DFT results

crystal  space group  system  functional  result
In2AlAsSb2  I-4m2  (100) surface, 8.8 Å film  r2SCAN  CBM depth below vacuum 3.85 eV
triclinic barium silver fluoride (BaAgF$_5$)  P$\bar{1}$  -  SevenNet-l3i5 (machine-learned potential)  lowest zone-centre optic mode frequency (negative when imaginary) 43.82 cm^-1
orthorhombic La$_2$Rh$_2$Au intermetallic  Cmmm  neutral gold-on-rhodium antisite, 25-atom cell  r2SCAN  mean outward relaxation of the nearest neighbours around the defect 0.095 Å; largest displacement magnitude among host-lattice atoms 0.168 Å
monoclinic hafnium platinum sulfide (HfPt$_3$S$_8$)  C2/m  two-dimensional (2D) nanosheet, 2 layers  rVV10  theoretical E$_{gap}$ 0.68 eV